Calculated properties

[vdW-DF2] F2/(2×2)-O/Ru(0001) with a quarter monolayer of hcp-site O, coverage 0.99 per nm², reacted: split into 2 × F (on Ru), 1 F-F bond opened (remark: not checked against measurements): reactive adsorption energy from the gas (negative if exothermic) = -6.06 eV